Calculated properties

Crystal  Symmetry  Case  Functional  Remark  Result
orthorhombic PbHg3S2Se2  Fmm2, #42  -  HLE16  -  hole mass (harmonic mean over directions) 1.443 m_e
In5Br4I  C2/m  +1.2% shear strain between [001] and [010]  GGA-PBEsol  doubtful  hole mass (harmonic mean over directions) 0.211 m_e
monoclinic ordered GaTa0.25Nb0.75O4  C2, #5  -3.6% [001] uniaxial strain  GGA-PBEsol  doubtful  hole mass (harmonic mean over directions) 1.583 m_e
MgCd6ZnS8  P-42m  at 2 GPa  r²SCAN  -  hole mass (harmonic mean over directions) 0.432 m_e
trigonal Cd5ZnS3Se3  P3m1, #156  -2.25% biaxial strain in (10-10), no Poisson relaxation  GGA-PBEsol  -  hole mass (harmonic mean over directions) 0.248 m_e; energy relative to the unstrained cell 12.04 meV/atom; mean in-plane stress, positive in tension -3.219 GPa
tetragonal CaGeAs2  I-42d, #122  -  r²SCAN  -  hole mass (harmonic mean over directions) 0.282 m_e
monoclinic C20H12As4S4  C2/c, #15  -  r2SCAN+D3(BJ)  -  hole mass (harmonic mean over directions) 3.205 m_e; shear modulus (Hill average) 4.36 GPa; Young's modulus (Hill average) 11.32 GPa; Poisson's ratio (Hill average) 0.298
orthorhombic ordered PbS0.2Se0.8  Immm, #71  -  GGA-PBEsol  doubtful  hole mass (harmonic mean over directions) 0.106 m_e
rhombohedral cadmium cyanamide  R-3m, #166  -2.4% biaxial strain in (0001), no Poisson relaxation  GLLB-SC  doubtful  hole mass (harmonic mean over directions) 0.976 m_e
monoclinic CdMnSe2  Cm, #8  -  GGA-PBEsol  doubtful  hole mass (harmonic mean over directions) 0.400 m_e
rhombohedral Be2Zn3S4Te  R3m, #160  -  WC  -  hole mass (harmonic mean over directions) 0.356 m_e
CTe2  P42/mnm  -  LDA  -  hole mass (harmonic mean over directions) 0.745 m_e